AgAuLiPO4 (space group I-4, no. 82) by DFT-LDA (remark: doubtful: it includes the strain energy of another functional's geometry) -> energy of mixing from Ag2LiPO4 and Au2LiPO4 in the I-4 structure 3.934 meV/atom